Computed values

barium copper oxide (Ba2CuO3) [Cmcm] by r²SCAN+U -> volumetric mass density 6.27 g/cm^3, E_hull (compound itself excluded from the hull) 22 meV/atom
Mn2FeAg2 [P4/nmm] by DFT-r2SCAN -> volumetric mass density 8.38 g/cm^3, E_hull (compound itself excluded from the hull) 90 meV/atom, cohesive energy of the solid 3.30 eV/atom, Fermi-level density of states 0.47 per eV per atom